Computed values

PBEsol run on ordered ZnS₀.₅Te₀.₅ in P3m1, trigonal, neutral missing tellurium atom (site 3 of 3), 36 atoms per supercell, pure elements as reference finished: formation energy = 2.4 eV
LDA run on Mn₃Ga in P6₃/mmc, hexagonal, (0001) surface, 6.1-Å-thick slab finished: surface energy = 2.2 J/m²
PBEsol run on Ti₄CN₃ in Pm3̄m, cubic, fluorine replacing carbon, site fraction 1/4 finished: lattice constant a = 4.241 Å, mean distance from the doped site to its 6 nearest neighbours = 2.275 Å, change in volume per atom = 1.034 %
PBE+D3(BJ) run on W₂Mo₂SSe₇ in P3m1, trigonal, bismuth replacing tungsten (site 2 of 2), site fraction 1/6 finished: lattice constant a = 3.325 Å, lattice constant c = 25.26 Å, mean distance from the doped site to its 6 nearest neighbours = 2.804 Å, change in volume per atom = 3.404 %
r2SCAN run on GeBi2Te4, Ti substituting for Bi (site 2 of 2) in a sheet, 1 in 8 (remark: doubtful) finished: electron affinity = 4.4 eV
PBEsol run on SnCdSeTe in R3m, rhombohedral, (112̄0) surface, 4.3-Å-thick slab finished: mean distance to the nearest neighbour = 2.668 Å, distance between the film's outermost nuclei = 2.763 Å, shortest distance between two atoms = 2.601 Å
r2SCAN run on GeSiO4 in P21/c, neutral Ge vacancy, 36-atom cell finished: net spin moment of the cell = 3.966 μB, largest spin moment on one atom = 0.502 μB
SevenNet-0+D3(BJ) (machine-learned potential) run on LaBiO₂I₂ in P4mm, tetragonal, 2D slab, 1-layer finished: formation energy = -2.1 eV per atom